Crystal; Space group; Functional; Result
Au1 Cu2 Ga1 Se4; No. 121; r2SCAN; resistivity times mean free path along worst axis 18.4 ×10⁻¹⁶ Ω m²
Au1 Eu1 Sb1; No. 194; r2SCAN+rVV10; "resistivity times mean free path along worst axis 325 ×10⁻¹⁶ Ω m²; spin polarisation of current 45 %"
Mn2 Ta1 Ti1; No. 123; r2SCAN; "resistivity times mean free path along worst axis 10.2 ×10⁻¹⁶ Ω m²; spin polarisation of current -25 %"
Ca2 Ga3 Zn1; No. 69; r2SCAN; resistivity times mean free path along worst axis 29.5 ×10⁻¹⁶ Ω m²